Computed values

At the PBEsol level, rhombohedral Ti$_{2}$Al$_{5}$ intermetallic [R$\bar{3}$m] shows an electronic DOS in a window of about ±0.4 eV centered on the Fermi energy of 0.653 states/eV per atom.

According to PET-OMat-S (machine-learned potential), a (110) slab of tetragonal MnCo$_{2}$Pd intermetallic [P4mm] (3.9 Å thick layer) has a surface formation energy of 1.9 J/m2.

According to optB88-vdW, MoSn2 [P6222] (remark: doubtful: it includes the strain energy of another functional's geometry) has an E$_{form}$ of 0.2 eV/atom.

According to LDA, monoclinic Ge$_{2}$SSe [P2$_{1}$/m] has an average electron effective mass of 0.25 m_e.

According to LDA, a (010) slab of monoclinic Cd$_{3}$HgTe$_{4}$ (cadmium mercury telluride) [Cm] (11.5 Å thick layer) has an ionization potential of 5.4 eV.

At the PBE level, a (010) slab of monoclinic ZrHfO$_{4}$ (zirconium hafnium oxide) [P2$_{1}$/m] (6.9 Å thick layer) (remark: doubtful: it includes the strain energy of another functional's geometry) shows a surface formation energy of 1.2 J/m2.

According to PBEsol, a (10$\bar{1}$1)-oriented slab of Mg$_{3}$Cd intermetallic (~7 Å thick, outermost Cd replaced by Au) has an average nearest-neighbor distance ⟨d$_{NN}$⟩ of 2.797 Å, a vertical distance between the top and bottom atoms of 6.700 Å and a shortest interatomic distance between a substituted site and the remainder of the film of 2.671 Å.

At the PBE level, a (110) slab of zinc blende SnC (8.9 Å thick hydrogen-passivated film) shows a calculated energy gap of 1.8 eV.

At the PBE level, luzonite-type AlGa$_{3}$As$_{4}$ shows an enthalpy of mixing ΔH$_{mix}$ from the F$\bar{4}$3m end members AlAs and GaAs of 2.817 meV/atom.

At the PBE level, $\mathrm{As_{Mn}}^{0}$ in trigonal SrMn$_{2}$As$_{2}$ (strontium manganese arsenide) [P$\bar{3}$m1] (-1.6% biaxial strain in the (0001) plane of the ordered structure, 30-atom supercell) shows an electronic DOS in a window of about ±0.4 eV centered on the Fermi energy of 0.324 states/eV per atom, an electron spin polarization in an energy window around E$_{F}$ of -14.37 %, a net spin magnetization integrated over the cell of 3.207 μB and a maximum site-projected spin moment of 3.510 μB.

At the MS2 level, Ga4P3As [P3m1] shows a calculated width of the largest electronic gap close to E$_{F}$ of 1.309 eV and a calculated gap between the highest occupied and lowest unoccupied levels of 1.309 eV. When GaP0.75As0.25 (alloy, F-43m) is measured, the band gap is 2.12 eV (300 K, indirect, single-crystal epitaxial film, optical measurement).

At the PET-OMat-S+D3(BJ) (machine-learned potential) level, monoclinic Ga$_{3}$AlS$_{6}$ (gallium aluminum sulfide) [Cm] shows an E$_{form}$ of -0.8 eV/atom.

At the PBEsol level, $\mathrm{Nb_{Hf}}$ (6-fold site) in rhombohedral Hf$_{2}$Zr$_{2}$N$_{3}$ (hafnium zirconium nitride) [R3m] (substituted fraction x = 1/8) shows a lattice parameter a of 3.176 Å, a cell length c of 31.56 Å, an average of the 6 shortest interatomic distances from the doping site of 2.274 Å and a ΔV/V (per-atom volumes) of -0.651 %.

According to PBE, a (001) slab of monoclinic ZnWO$_{4}$ (zinc tungsten oxide) [P2/c] (10.0 Å thick layer) has an ionization potential of 7.7 eV.

According to PBE0@PBE, trigonal InAl$_{2}$N$_{3}$ (indium aluminum nitride) [P3m1] has a calculated smallest valence-to-conduction band gap at the same k-point of 2.864 eV.

According to PBEsol+D3(BJ), NaAgAu2F8 [I422] (remark: doubtful) has a hole conductivity effective mass (directional harmonic mean) of 5.774 m_e.

At the PET-OMat-S (machine-learned potential) level, $\mathrm{Ge_{Sn}}^{0}$ (site 3 of 3) in trigonal Sn$_{3}$Ge$_{4}$Si$_{5}$ [P3m1] (vs. pure elements, 36 atoms/cell) shows a formation energy of -0.3 eV.

According to PBE, As substituting for Te (6-fold site) in a sheet of Sb2Te3 (under -2% of biaxial strain in its plane, 8.33% As) has a work function Φ of 4.9 eV.

At the PBE+D3 level, a (11$\bar{2}$0) slab of rhombohedral CdHgSSe [R3m] (4.2 Å thick layer) shows an ionization potential of 5.7 eV.

According to PET-MAD-S 1.6+D3(BJ) (machine-learned potential), a (0 1 0)-oriented surface of Zn3SSeTe [Cm, monoclinic] (thickness t = 8.2 Å) has a surface formation energy of 0.5 J/m2.

According to PBEsol, Sn substituting for Ta (site 1 of 2) in LiAgTa2O6 [R3] (1 in 8) has a net spin magnetization integrated over the cell of 1 μB and a maximum site-projected spin moment of 0.154 μB.

At the PBE level, $\mathrm{v_{Be}}^{0}$ (10-fold site) in monoclinic Be$_{12}$Ti intermetallic [C2/m] (26-atom host supercell) shows an electronic DOS in a window of about ±0.4 eV centered on the Fermi energy of 0.224 states/eV per atom.

According to SevenNet-l3i5 (machine-learned potential), MnP-type PdGe [Pnma] has an E$_{form}$ of -0.5 eV/atom.

According to r2SCAN, $\mathrm{Bi_{Sn}}$ in a sheet of SnMgTiTe$_{4}$ (tin magnesium titanium telluride) (substituted fraction x = 1/4) has an electronic DOS in a window of about ±0.4 eV centered on the Fermi energy of 0.454 states/eV per atom, an electron spin polarization in an energy window around E$_{F}$ of 58.58 %, a net spin magnetization integrated over the cell of 2.318 μB and a maximum site-projected spin moment of 0.770 μB.